Simulation summary

formula, case, functional, remark, "Ga 1s binding energy shift without final-state effects, relative to the Ga average in the defect-free film [eV]", initial-state gallium 1s core-electron binding energy minus that of the same atom without the defect [eV]
amorphous InGaZnO4 quenched at 270 K/ps, "Ga atom (bonded to 4 O; 3.82 Å from the defect) at an O vacancy (charge +2; the missing O was bonded to 2 In and 1 Ga; nearest metals In at 2.6 Å, In at 2.6 Å, Zn at 2.8 Å, In at 2.9 Å and Ga at 3.1 Å)", r²SCAN, "not checked against measurements; a learned potential made the glass; without the cell's charged background, about 0.2 eV higher per unit of positive charge; with the core hole its sign may differ", 0.20, 0.16